Calculated properties

When ordered Sn$_{0.5}$Ge$_{0.125}$Si$_{0.375}$ (space group Pm) is calculated with DFT-PBE, the volume is 28.4 Å³ per atom.

When MgSiN$_2$ (space group P$\bar{6}$m2) is calculated with PBE+D3(BJ), the density is 2.589 g/cm³, the mean distance to the nearest neighbour is 1.859 Å, the lattice constant a is 3.219 Å, the lattice constant c is 5.747 Å and the mean distance from the Mg site to its 3 nearest neighbours is 1.859 Å. Experiment gives MgSiN2 (Pna21) a density of 3.12 g/cm³ (X-ray density, X-ray powder diffraction).

We ran DFT-PBE on RuNiCuAl (space group P4mm) (+1% uniaxial strain along [001]) and found that its density of states within about 0.2 eV of the Fermi level is 0.971 states/eV per atom and its mean Fermi velocity is 2.632 10⁵ m/s.

When KInSTe (space group Pmm2) is calculated with revPBE, the density of states within about 0.2 eV of the Fermi level is 0.070 states/eV per atom.